r²SCAN run on CaTaO3 [Pnma] finished: heat of formation = -3.08 eV/atom
r²SCAN run on Na4Al3Si3O12Br [P-43n] finished: heat of formation = -2.90 eV/atom
r²SCAN run on Co11Si5V4 [I4/m] finished: heat of formation = -0.43 eV/atom
r²SCAN+D4 run on ClIrTe [P213] finished: heat of formation = -0.11 eV/atom
r²SCAN run on Ba2CeSnO6 [C2/m] finished: heat of formation = -2.97 eV/atom
r²SCAN run on AsPdV [P4/nmm] finished: heat of formation = -0.39 eV/atom
HSEsol run on CsTlSn2Se6 [P1] finished: heat of formation = -0.58 eV/atom
r²SCAN+rVV10 run on CLi3MnN3 [P4/nmm] finished: heat of formation = -0.58 eV/atom